Formula  Symmetry  System  Functional  Coherence (tunnelling) conductivity normalised to total κL at 300 K (BTE, MLIP force constants) [%]  4ph share of the total scattering rate of heat-carrying phonons at 300 K (phonon BTE with an ML potential) [%]  Phonon mean free path at which the normalized cumulative κL reaches 0.5 (BTE with an MLFF, T = 300 K) [nm]  a-axis lattice thermal conductivity at 300 K (BTE, machine-learned potential) [W m⁻¹ K⁻¹]  κ_lat along the b axis at 300 K from the phonon Boltzmann equation with a machine-learned potential [W m⁻¹ K⁻¹]  κL,c(300 K) from MLIP + phonon BTE [W m⁻¹ K⁻¹]
SnPd2O6  Pnnm  temperature: 300  Boltzmann equation in PET-MAD, on a structure that the potential relaxed and DFT didn't  3.20  10.4  48.8  13.84  16.00  15.17
Cs2TiSnMo2As2O16  P-1  temperature: 300  Boltzmann equation in PET-MAD, on a structure that the potential relaxed and DFT didn't  45.38  19.6  1.7  0.96  1.00  0.38
Mg3CaTe4  P-43m  temperature: 300  Boltzmann equation in PET-MAD, on a structure that the potential relaxed and DFT didn't  2.36  16.4  54.7  5.54  5.54  5.54
Nb3YO6  P6322  temperature: 300  Boltzmann equation in PET-MAD, on a structure that the potential relaxed and DFT didn't  1.71  5.0  57.0  26.52  26.52  12.92